formula & symmetry & case & experiment & theory & magnetic moment per atom [μB/atom] \\
\hline
Ni & - & biaxially strained by +1% in the (110) plane & unstrained Ni (Fm-3m): saturation moment per atom = 0.605 μB (absolute saturation) & LDA (VWN) & 0.59 \\
VNi$_{2}$Te$_{6}$ & No. 12 & under an applied pressure of 3 GPa & - & HSE06+D3(BJ) & 0.22 \\
Ba2FePtO6 & Fm-3m & - & - & HSE06 hybrid DFT & 0.60 \\
TiMn$_{2}$Pt & No. 123 & collinear uudd ordering & - & vdW-DF-cx & 0.00 \\
ZnVO$_{3}$ & No. 15 & alternating spin-up and spin-down (001) planes & - & DFT (PBEsol) & 0.00 \\
Ni$_{5}$Al & No. 59 & - & - & rev-vdW-DF2 & 0.17 \\
Ba$_{2}$IrScO$_{6}$ & No. 139 & - & - & r2SCAN meta-GGA & 0.20 \\
UCo$_{2}$ & No. 227 & - & - & DFT-LDA & 0.00 \\